First-principles data

The band of the skeletal bend at Mo bonded to five F and two O (mixed with the skeletal bend at Hf bonded to F and six O; the higher in wavenumber of 2 such; one mode per cell) at the reacting site after the step O-H* + MoF6 → O-MoF5* + HF on hydroxylated (-111) surface of monoclinic HfO2 with 2.3 terminal OH/nm² and 2.3 bridging OH/nm² (supercell cross-section 1.3 nm²) was studied in rev-vdW-DF2 (remark: such values missed their lab check in r2SCAN+rVV10; other bonds also changed, which the equation doesn't show; the product may have lower forms; less sure, as it couples to atoms that were held), where its ω_harm equals 357 1/cm.
Within DFT-r2SCAN, a Zn atom (with a share of the trapped electrons; neighbours O at 1.92 and 2.06 Å; nearest metal Zn at 2.42 Å; 1.62 Å from the defect) at an O vacancy (charge 0; the missing O was bonded to 2 Ga and 2 Zn; nearest metals Zn at 1.6 Å, Zn at 1.6 Å, Ga at 1.9 Å, Ga at 2.5 Å and Ga at 3.5 Å) in amorphous oxide of Ga and Zn in the atomic ratio 2:1 (remark: such values missed their lab check; a learned potential made the glass) is found to have a ⁶⁷Zn C_Q of 41.8 MHz and a quadrupolar asymmetry of 0.56.